Q: What does DFT (r2SCAN) give for interstitial F at the metastable form of the coincidence interface of C54 TiSi2(001) with N-terminated wurtzite AlN(000-1) (most stable site, one solute atom per 0.79 nm², matched at 4:9 surface cells, rotated by 0.1°, AlN strained by 2.5% and 1.9%, with a the shortest axis and c the longest) (remark: an idealized interface, with no sites tried inside the AlN; the clean interface may be only metastable)?
A: The Voronoi cell volume of the F solute is 13.9 Å^3.